DFT results

Task: estimate the HSE result for the RuTlTeO$_6$ (11$\bar{2}$0) surface [No. 149] (thickness t = 10.5 Å).
Answer: magnetic moment per atom 0.00 Bohr magnetons per atom